DFT results

compound	functional	defect formation energy E_form (atom referenced to its energy in c-Si, reference host in the same charge state) [eV]
hydrogen moving along the Si(0)–Si(II)–O route at the model A (001) Si–SiO2 interface (entry 20, 2.36 Å Si–Si bond, 139° Si–O–Si angle, total charge +1)	HSE06 (VASP, on relaxed structures)	-1.37
interfacial O-Si⁴⁺-O hop of P in Si(111)/SiO2 (model E, site 34, θ(Si-O-Si) = 155° and 145°, ε = +3.7%, q = +1)	r²SCAN (VASP, on a learned potential's structure, mesh: 2)	2.35